Simulation summary

Within DFT (r2SCAN), BaSrZr2O6 (space group Cmcm, orthorhombic) is found to have a formation energy per atom of -3.58 eV/atom.
CaMnH3 (space group Pm-3m, cubic) was studied in DFT (r2SCAN), where its formation energy per atom equals -0.32 eV/atom.